Calculated properties

We ran r2SCAN on r2SCAN+rVV10 geometries on a surface O atom (bonded to H and Hf, and to Ga of the adsorbate; 0.1 Å above the adsorbate-free surface's top heavy atom) beside the adsorbed product of the step O-GaEt2* + H2O → O-GaEt(OH)* + C2H6 (earlier: GaEt3 binds at O-H and loses Et as C2H6) on hydroxylated monoclinic HfO2(-111), with 2.3 terminal OH and 2.3 bridging OH per nm² (coverage 0.76 per nm²) (remark: the product may have lower forms) and found that its ground-state partial charge on O from Bader analysis is -1.31 e and its q_Bader(O) with the core hole (hole charge included) is -0.82 e.

We ran ωB97M-V//r2SCAN+rVV10 on C2H4/α-cristobalite SiO2(101) with 4.9 F nm⁻² (molecularly adsorbed at 0.61 per nm²) (remark: not checked against measurements) and found that its adsorption energy E_ads (negative = exothermic) is -0.26 eV.